At the DFT-r2SCAN level, Li5Ir6Al in Immm (on the lattice of Mg5Ir6Al) shows a mean density of states in a window of roughly ±0.4 eV centred on EF of 0.951 states/eV per atom.
According to DFT-HSE06, Rb₂SBr₄ in I4/mmm, No. 139 has a bulk modulus K of 9 GPa.
According to DFT-r2SCAN, InPbTe2 in P4/mmm has a D_calc of 7.294 g/cm^3, an average nearest-neighbor distance of 3.201 angstrom, a unit-cell parameter a of 4.527 angstrom, a cell parameter along the c axis of 6.412 angstrom and a Pb-site bond length averaged over the 6 nearest neighbours of 3.203 angstrom.
According to DFT-HSE06, Sc₃GaO₆ in R3, No. 146 has a theoretical Eg of 6.1 eV.